At the ωB97X-D3(BJ) level, the Zr(N(CH$_3$)$_2$)3(SiH$_3$) + SiH$_3$N(CH$_3$)$_2$ product channel of the gas-phase Zr(N(CH$_3$)$_2$)4 + Si$_2$H$_6$ reaction shows a length of the reacting Zr–N bond in the first reactant of 2.05 angstrom, a MBO of the reacting Zr–N bond in reactant 1 of 0.90, a Hirshfeld charge of Zr in the first reactant of 0.67 e, a reacting Si–Si bond distance in reactant 2 of 2.33 angstrom, a Mayer bond order for the Si-Si bond of the second reactant that undergoes reaction of 0.95 and a partial atomic charge (Hirshfeld) on the reacting silicon of the second reactant of 0.2 e.